Calculated properties

Calculations on cubic Al2Hg (space group Fm-3m) with HSE06 yield a volume of 20.3 Å³/atom.

With rSCAN, we obtain for rhombohedral Pt4P3N5 (space group R3) (remark: doubtful: it includes the strain energy of another functional's geometry) a formation energy of -0.10 eV/atom.

With PET-MAD-S 1.6 (machine-learned potential), we obtain for trigonal Be5Hg3S5Se3 (space group P3m1) a formation energy of -0.65 eV/atom.

Calculations on orthorhombic Ga2Ru (space group Fddd) with r2SCAN yield a volume of 14.0 Å³/atom.

Calculations on cubic VTl3Se4 (space group I-43m) (+4.5% biaxial strain in the (111) plane, other dimensions held) with LDA yield a theoretical band gap of 1.45 eV.

With PBEsol, we obtain for trigonal In4NAs3 (space group P3m1) (at 6 GPa) (remark: without LO-TO splitting) a highest zone-center phonon of 519 cm-1.

Calculations on tetragonal BiSbO4 (space group I4_1/a) with PET-MAD-S 1.6 (machine-learned potential) yield a lowest optical phonon at the zone centre (negative if imaginary) of 68.56 cm⁻¹.

With PBEsol, we obtain for AgGaTe2 (space group I-42d) a lowest optical phonon at the zone centre (negative if imaginary) of 31.96 cm⁻¹.